r2SCAN predicts that AlNb4 (I4/m) has a frequency of the lowest Γ-point optical mode (negative values denote imaginary frequencies) of 127.7 1/cm.
PET-OMat-S (machine-learned potential) gives CuMg2Sc (P4mm, No. 99) (remark: without LO-TO splitting) a maximum zone-center phonon frequency (no LO-TO splitting) of 237 1/cm.
r2SCAN gives Cd4MgSe5 (R3m, No. 160) ((0001) plane strained biaxially by -1.2%) an E(ε) − E(0) of 2.204 meV/atom and a mean in-plane stress σ∥ (positive = tensile) of -1.048 GPa.
PBEsol predicts that TiTaMnNi (F-43m) (-0.5% biaxial strain in the (001) plane) has an electronic density of states near the Fermi level (within about 0.2 eV) of 1.082 states/eV per atom, a mean magnitude of the group velocity on the Fermi surface of 2.882 10⁵ m/s, an E(ε) − E(0) of 0.403 meV/atom and a mean in-plane stress σ∥ (positive = tensile) of -1.020 GPa.
evGW0@r2SCAN predicts that CHf2N4 (P-3m1, No. 164) has a calculated minimum vertical band gap of 3.863 eV.
LDA predicts that KSSe2Sn (P-1, No. 2) has a volume of 28.1 Å³ per atom.
MACE-MPA-0+D3(BJ) (machine-learned potential) predicts that CsKMg4P4Rb2 (I4mm, No. 107) ((100) plane strained biaxially by -1%) has a volume of 25.1 Å³ per atom.
WC predicts that Y2SSe2 (Immm) has a frequency of the lowest Γ-point optical mode (negative values denote imaginary frequencies) of 92.85 1/cm.